Calculated properties

Compound; Case; Method; Remark; Smallest bonded Zn–O distance [Å]; Largest bonded Zn–O distance [Å]
(0001) face of wurtzite-structure ZnO after hydroxylation, carrying 5.6 OH bridges per nm²; "surface Zn atom (bonded to 4 O; 1.3 Å below the adsorbate-free surface's top heavy atom) beside intact adsorbed SiH4, adsorbed at an areal density of 0.92/nm²"; r2SCAN+rVV10; "the slab has an unscreened polarization field; at best metastable, as a reacted form is lower; a bond of the surface opens"; 1.94; 2.04